{"formula": "Sr3CaO12", "sg": "C2, #5", "case": "+5.4% shear strain between [010] and [001]", "xc": "PBEsol", "computed band gap [eV]": 2.31}
{"formula": "InGa3Sb2As2", "sg": "P3m1", "case": "+3.6% uniaxial strain along [1-100]", "xc": "r2SCAN", "energy relative to the unstrained cell [meV/atom]": 8.378, "uniaxial stress, positive in tension [GPa]": 2.737}
{"formula": "Sn2GeTe6", "sg": "P-3m1, #164", "xc": "vdW-DF3-opt1", "volume [Å³/atom]": 29.7}
{"formula": "Ba3Sc2HfO9", "sg": "P-3m1, #164", "xc": "MVS", "density of states within about 0.4 eV of the Fermi level [states/eV per atom]": 0.797}
{"formula": "ZrTa2W8", "sg": "C2/m, #12", "xc": "PBEsol", "bulk modulus [GPa]": 270}
{"formula": "Ac2SeH4", "sg": "R-3m, #166", "xc": "PBEsol", "bulk modulus [GPa]": 67}
{"formula": "TaMnPd6", "sg": "P4/mmm, #123", "xc": "PBEsol", "formation energy [eV/atom]": -0.41}
{"formula": "Ga7N3As4", "sg": "R3m", "xc": "r2SCAN", "density of states within about 0.4 eV of the Fermi level [states/eV per atom]": 0.057}